First-principles data

r²SCAN+rVV10 gives the reaction Ge-S + HCl → Ge-Cl + H-S of one molecule with one Ge-S bond in amorphous GeS$_2$ network (after reaction at a typical 2.21 Å bond between the Ge under attack (4 S neighbors) and the leaving S (2 Ge neighbors, bond angle 98°)) (remark: a learned potential made the glass; other bonds change too) a separation between the Ge under attack and the departing S of 4.39 Å, a distance of the molecule's chlorine atom from the attacked germanium atom of 2.15 Å, a d(Cl_molecule–H_transferred) of 4.03 Å and a distance d(S–H) between the leaving and transferred atoms of 1.36 Å.